DFT results

We ran HSE06 on Sc2RuMg2 in I4/mmm and found that its lowest optical phonon at the zone centre (negative if imaginary) is 120.2 cm⁻¹. We ran PBEsol on Ga2Sc2AlN5 in R3m (under an applied pressure of 3 GPa) and found that its lowest optical phonon at the zone centre (negative if imaginary) is 104.8 cm⁻¹, its mean electronic relative permittivity is 9.035 and its long-wavelength refractive index (mean over directions) is 3.006.